Crystal & Case & Method & Remark & Result \\
\hline
melt-quenched amorphous InGaZnO$_{4}$ (quench rate 270 K/ps) & Ga atom (bonded to 4 O; to 5 O without the defect; 3.66 Å from the defect) at an O vacancy (charge +2; the missing O was bonded to 1 In and 2 Zn; nearest metals Zn at 1.9 Å, Zn at 2.3 Å, In at 2.4 Å, Zn at 3.3 Å and In at 3.3 Å) & LAK on r²SCAN geometries & such values missed their lab check; a learned potential made the glass & quadrupole coupling C_Q of ⁷¹Ga 28.2 MHz \\
amorphous Ga2O3 & Ga atom (bonded to 5 O; to 4 O without the defect; 3.87 Å from the defect) at an O vacancy holding one H (charge -1; as H on metal; the missing O was bonded to 3 Ga; nearest metals Ga at 1.6 Å, Ga at 1.9 Å, Ga at 2.4 Å, Ga at 3.2 Å and Ga at 3.5 Å) & HSE06 on r²SCAN geometries & such values missed their lab check; a learned potential made the glass; metals trap two of the electrons, and in HSE06 such forms are almost never as stable as charge +1 & quadrupole coupling C_Q of ⁷¹Ga 11.9 MHz \\
amorphous indium gallium zinc oxide with an atomic ratio of In:Ga:Zn = 4:2:3 & Ga atom (bonded to 4 O at 1.80 to 1.85 Å), pristine structure from quench run 3 & HSE06 on r²SCAN geometries & such values missed their lab check; a learned potential made the glass & quadrupole coupling C_Q of ⁷¹Ga -8.5 MHz \\
amorphous Ga-Zn mixed oxide with a molar Ga-to-Zn ratio of 1:1 & Ga atom (bonded to 4 O; 3.73 Å from the defect) at interstitial H (charge -1; as H on metal; nearest metals Zn at 1.6 Å, Ga at 2.2 Å, Ga at 2.4 Å, Ga at 2.9 Å and Ga at 3.0 Å) & HSE06 on r²SCAN geometries & such values missed their lab check; a learned potential made the glass; usually not the lowest form at this charge; the sign means little, as η is near 1 & quadrupole coupling C_Q of ⁷¹Ga 14.6 MHz \\
amorphous indium gallium zinc oxide with an atomic ratio of In:Ga:Zn = 1:3:2 & Ga atom (bonded to 5 O; 3.92 Å from the defect) at an O vacancy holding two H (charge 0; as two H on metals; the missing O was bonded to 2 Ga and 1 Zn; nearest metals Ga at 1.9 Å, Ga at 2.0 Å, Zn at 2.2 Å, Ga at 3.1 Å and Ga at 3.2 Å) & HSE06 on r²SCAN geometries & such values missed their lab check; a learned potential made the glass & quadrupole coupling C_Q of ⁷¹Ga 11.8 MHz \\
amorphous indium gallium zinc oxide with an atomic ratio of In:Ga:Zn = 2:3:1 & Ga atom (bonded to 5 O at 1.87 to 2.05 Å), pristine structure from quench run 2 & HSE06 on r²SCAN geometries & such values missed their lab check; a learned potential made the glass & quadrupole coupling C_Q of ⁷¹Ga -20.4 MHz \\
amorphous indium gallium zinc oxide with an atomic ratio of In:Ga:Zn = 2:1:1 & Ga atom (with a share of the trapped electrons; neighbours O at 1.83, 1.87 and 1.89 Å; nearest metal In at 2.62 Å; 4.23 Å from the defect) at interstitial H (charge -1; as a hydroxyl; nearest metals In at 2.8 Å, In at 2.8 Å, In at 2.9 Å, In at 3.0 Å and In at 3.1 Å) & LAK on r²SCAN geometries & such values missed their lab check; a learned potential made the glass; it may ionize in a larger cell; metals trap two of the electrons, and in HSE06 such forms are almost never as stable as charge +1; includes a lasting rearrangement of the glass & quadrupole coupling C_Q of ⁷¹Ga 15.0 MHz; field-gradient asymmetry η 0.42 \\
amorphous In-Ga oxide (In:Ga = 1:1) & Ga atom (bonded to 4 O; 3.94 Å from the defect) at an O vacancy (charge 0; the missing O was bonded to 1 In and 2 Ga; nearest metals Ga at 1.5 Å, Ga at 1.6 Å, In at 2.3 Å, In at 3.5 Å and Ga at 3.6 Å) & HSE06 on r²SCAN geometries & such values missed their lab check; a learned potential made the glass; includes a lasting rearrangement of the glass; the sign means little, as η is near 1 & quadrupole coupling C_Q of ⁷¹Ga 7.0 MHz \\
amorphous indium gallium zinc oxide with an atomic ratio of In:Ga:Zn = 2:2:1 & Ga atom (bonded to 4 O at 1.83 to 1.89 Å), pristine structure from quench run 6 & LAK on r²SCAN geometries & such values missed their lab check; a learned potential made the glass & quadrupole coupling C_Q of ⁷¹Ga -11.7 MHz \\
amorphous indium gallium zinc oxide with an atomic ratio of In:Ga:Zn = 1:1:2 & Ga atom (bonded to 4 O; to 5 O without the defect; 3.97 Å from the defect) at interstitial H (charge -1; as H on metal; nearest metals Ga at 1.7 Å, In at 1.9 Å, Zn at 2.7 Å, In at 3.1 Å and Zn at 3.2 Å) & DFT (r2SCAN) & such values missed their lab check; a learned potential made the glass; usually not the lowest form at this charge & quadrupole coupling C_Q of ⁷¹Ga -14.1 MHz; field-gradient asymmetry η 0.37 \\
amorphous Ga-Zn mixed oxide with a molar Ga-to-Zn ratio of 5:1 & Ga atom (bonded to 5 O at 1.83 to 2.18 Å), pristine structure from quench run 1 & HSE06 on r²SCAN geometries & such values missed their lab check; a learned potential made the glass & quadrupole coupling C_Q of ⁷¹Ga 23.9 MHz \\
amorphous Ga-Zn mixed oxide with a molar Ga-to-Zn ratio of 1:5 & Ga atom (bonded to 4 O; 3.23 Å from the defect) at interstitial H (charge -1; as H on metal; nearest metals Zn at 1.7 Å, Zn at 2.0 Å, Zn at 2.2 Å, Zn at 3.0 Å and Ga at 3.2 Å) & LAK on r²SCAN geometries & such values missed their lab check; a learned potential made the glass; usually not the lowest form at this charge & quadrupole coupling C_Q of ⁷¹Ga 15.3 MHz \\
amorphous indium gallium zinc oxide with an atomic ratio of In:Ga:Zn = 3:1:1 & Ga atom (bonded to 4 O at 1.82 to 1.90 Å), pristine structure from quench run 3 & r²SCAN with semicore states & such values missed their lab check; a learned potential made the glass & quadrupole coupling C_Q of ⁷¹Ga 32.2 MHz \\
amorphous In-Ga oxide (In:Ga = 3:1) & Ga atom (bonded to 5 O at 1.85 to 2.08 Å), defect-free, quenched sample 3 & DFT (r2SCAN) & such values missed their lab check; a learned potential made the glass & quadrupole coupling C_Q of ⁷¹Ga -6.8 MHz; field-gradient asymmetry η 0.62 \\
amorphous indium gallium zinc oxide with an atomic ratio of In:Ga:Zn = 1:2:1 & Ga atom (bonded to 4 O; 3.08 Å from the defect) at interstitial H (charge -1; as a hydroxyl; nearest metals Zn at 2.3 Å, Ga at 2.4 Å, Zn at 2.9 Å, In at 2.9 Å and Ga at 3.0 Å) & HSE06 on r²SCAN geometries & such values missed their lab check; a learned potential made the glass; metals trap two of the electrons, and in HSE06 such forms are almost never as stable as charge +1; includes a lasting rearrangement of the glass & quadrupole coupling C_Q of ⁷¹Ga -18.5 MHz \\
amorphous indium gallium zinc oxide with an atomic ratio of In:Ga:Zn = 2:1:2 & Ga atom (bonded to 5 O at 1.90 to 1.99 Å), pristine structure from quench run 4 & LAK on r²SCAN geometries & such values missed their lab check; a learned potential made the glass; the sign means little, as η is near 1 & quadrupole coupling C_Q of ⁷¹Ga 7.9 MHz \\